Calculated properties

r²SCAN run on BaIrAgGe (P4/nmm) finished: ⟨V_Bader⟩(Ba) = 28.1 Å3, ⟨V_Bader⟩(Ir) = 21.0 Å3, ⟨V_Bader⟩(Ag) = 29.1 Å3, ⟨V_Bader⟩(Ge) = 21.4 Å3
r²SCAN run on Pt3Ge2Si2 (C2/m) finished: ⟨V_Bader⟩(Pt) = 21.0 Å3, ⟨V_Bader⟩(Ge) = 15.2 Å3, ⟨V_Bader⟩(Si) = 11.5 Å3
r²SCAN run on Mn4Cu2Ga2N (P4/mmm) finished: ⟨V_Bader⟩(Mn) = 11.6 Å3, ⟨V_Bader⟩(Cu) = 13.3 Å3, ⟨V_Bader⟩(Ga) = 16.2 Å3, ⟨V_Bader⟩(N) = 9.7 Å3
r2SCAN+U+rVV10 run on K2CoI4 (No. 11) finished: ⟨V_Bader⟩(K) = 23.2 Å3, ⟨V_Bader⟩(Co) = 15.2 Å3, ⟨V_Bader⟩(I) = 54.2 Å3
r²SCAN run on LaRu2Zn2C (P4/mmm) finished: ⟨V_Bader⟩(La) = 21.0 Å3, ⟨V_Bader⟩(Ru) = 16.7 Å3, ⟨V_Bader⟩(Zn) = 15.3 Å3, ⟨V_Bader⟩(C) = 9.9 Å3
r²SCAN run on Sc4SnN2S (P-6m2) finished: ⟨V_Bader⟩(Sc) = 10.3 Å3, ⟨V_Bader⟩(Sn) = 31.4 Å3, ⟨V_Bader⟩(N) = 15.4 Å3, ⟨V_Bader⟩(S) = 22.1 Å3
r²SCAN run on Ca2Al2Ge3 (No. 12) finished: ⟨V_Bader⟩(Ca) = 14.6 Å3, ⟨V_Bader⟩(Al) = 9.9 Å3, ⟨V_Bader⟩(Ge) = 36.6 Å3
r²SCAN run on La3CuAl3Sn2 (P-62m) finished: ⟨V_Bader⟩(La) = 23.9 Å3, ⟨V_Bader⟩(Cu) = 21.3 Å3, ⟨V_Bader⟩(Al) = 20.8 Å3, ⟨V_Bader⟩(Sn) = 34.5 Å3
r²SCAN run on ScZrCu2Sn2 (No. 156) finished: ⟨V_Bader⟩(Sc) = 11.9 Å3, ⟨V_Bader⟩(Zr) = 16.3 Å3, ⟨V_Bader⟩(Cu) = 16.8 Å3, ⟨V_Bader⟩(Sn) = 25.8 Å3
r²SCAN run on CuMnSe4 (No. 14) finished: ⟨V_Bader⟩(Cu) = 12.5 Å3, ⟨V_Bader⟩(Mn) = 12.2 Å3, ⟨V_Bader⟩(Se) = 24.4 Å3
r²SCAN run on LaCu4Au8 (No. 139) finished: ⟨V_Bader⟩(La) = 19.8 Å3, ⟨V_Bader⟩(Cu) = 11.5 Å3, ⟨V_Bader⟩(Au) = 19.4 Å3
r²SCAN run on Eu2H2ICl (No. 99) finished: ⟨V_Bader⟩(Eu) = 20.3 Å3, ⟨V_Bader⟩(H) = 10.0 Å3, ⟨V_Bader⟩(I) = 43.1 Å3, ⟨V_Bader⟩(Cl) = 29.1 Å3
r²SCAN run on hcp Pd (No. 194) finished: ⟨V_Bader⟩(Pd) = 15.0 Å3
r²SCAN run on SrCuAlS3 (No. 11) finished: ⟨V_Bader⟩(Sr) = 18.4 Å3, ⟨V_Bader⟩(Cu) = 11.7 Å3, ⟨V_Bader⟩(Al) = 5.0 Å3, ⟨V_Bader⟩(S) = 27.1 Å3
r²SCAN run on Sr2ZnN2 (No. 139) finished: ⟨V_Bader⟩(Sr) = 18.5 Å3, ⟨V_Bader⟩(Zn) = 20.2 Å3, ⟨V_Bader⟩(N) = 18.8 Å3
r²SCAN run on Ca2Pd5Zn5 (No. 47) finished: ⟨V_Bader⟩(Ca) = 13.9 Å3, ⟨V_Bader⟩(Pd) = 20.4 Å3, ⟨V_Bader⟩(Zn) = 15.7 Å3
r2SCAN+rVV10 run on AuSn4As2 (No. 2) finished: ⟨V_Bader⟩(Au) = 26.2 Å3, ⟨V_Bader⟩(Sn) = 24.6 Å3, ⟨V_Bader⟩(As) = 26.1 Å3
r²SCAN run on SrCrO4 (No. 14) finished: ⟨V_Bader⟩(Sr) = 16.5 Å3, ⟨V_Bader⟩(Cr) = 7.1 Å3, ⟨V_Bader⟩(O) = 15.6 Å3
r²SCAN run on Pd8InTe2 (No. 12) finished: ⟨V_Bader⟩(Pd) = 16.6 Å3, ⟨V_Bader⟩(In) = 14.9 Å3, ⟨V_Bader⟩(Te) = 20.4 Å3
r2SCAN+rVV10 run on LaSbOSe2 (No. 129) finished: ⟨V_Bader⟩(La) = 19.6 Å3, ⟨V_Bader⟩(Sb) = 23.6 Å3, ⟨V_Bader⟩(O) = 12.9 Å3, ⟨V_Bader⟩(Se) = 31.8 Å3
r²SCAN run on Ni15AlSi4 (No. 123) finished: ⟨V_Bader⟩(Ni) = 10.8 Å3, ⟨V_Bader⟩(Al) = 4.9 Å3, ⟨V_Bader⟩(Si) = 10.7 Å3
r2SCAN+rVV10 run on C6H6BrNO2 (P21/c) finished: ⟨V_Bader⟩(C) = 9.3 Å3, ⟨V_Bader⟩(H) = 4.4 Å3, ⟨V_Bader⟩(O) = 16.6 Å3, ⟨V_Bader⟩(N) = 13.7 Å3, ⟨V_Bader⟩(Br) = 40.7 Å3
r²SCAN run on RhAg2Zn5 (No. 139) finished: ⟨V_Bader⟩(Rh) = 17.8 Å3, ⟨V_Bader⟩(Ag) = 17.2 Å3, ⟨V_Bader⟩(Zn) = 12.8 Å3
r2SCAN+rVV10 run on Rb4Br3F (No. 13) finished: ⟨V_Bader⟩(Rb) = 29.1 Å3, ⟨V_Bader⟩(Br) = 46.9 Å3, ⟨V_Bader⟩(F) = 22.7 Å3
r²SCAN run on Y4Ni3Ga (No. 25) finished: ⟨V_Bader⟩(Y) = 17.2 Å3, ⟨V_Bader⟩(Ni) = 24.0 Å3, ⟨V_Bader⟩(Ga) = 26.6 Å3
r2SCAN+rVV10 run on CsNbS4 (No. 15) finished: ⟨V_Bader⟩(Cs) = 38.3 Å3, ⟨V_Bader⟩(Nb) = 12.7 Å3, ⟨V_Bader⟩(S) = 31.6 Å3
r²SCAN run on Sc3Cu4Ga7 (No. 12) finished: ⟨V_Bader⟩(Sc) = 11.6 Å3, ⟨V_Bader⟩(Cu) = 15.3 Å3, ⟨V_Bader⟩(Ga) = 17.6 Å3
r²SCAN run on RbCuMgF6 (No. 74) finished: ⟨V_Bader⟩(Rb) = 29.2 Å3, ⟨V_Bader⟩(Cu) = 6.9 Å3, ⟨V_Bader⟩(Mg) = 4.4 Å3, ⟨V_Bader⟩(F) = 14.7 Å3
r²SCAN run on Cr5Ta3N4 (No. 99) finished: ⟨V_Bader⟩(Cr) = 11.3 Å3, ⟨V_Bader⟩(Ta) = 11.7 Å3, ⟨V_Bader⟩(N) = 9.9 Å3
r²SCAN run on NaScSiS4 (No. 11) finished: ⟨V_Bader⟩(Na) = 10.1 Å3, ⟨V_Bader⟩(Sc) = 10.7 Å3, ⟨V_Bader⟩(Si) = 5.2 Å3, ⟨V_Bader⟩(S) = 31.0 Å3
r²SCAN run on YZr3Co8 (No. 160) finished: ⟨V_Bader⟩(Y) = 13.7 Å3, ⟨V_Bader⟩(Zr) = 14.0 Å3, ⟨V_Bader⟩(Co) = 14.4 Å3
r²SCAN run on La5FeZn2 (No. 55) finished: ⟨V_Bader⟩(La) = 27.8 Å3, ⟨V_Bader⟩(Fe) = 28.1 Å3, ⟨V_Bader⟩(Zn) = 30.6 Å3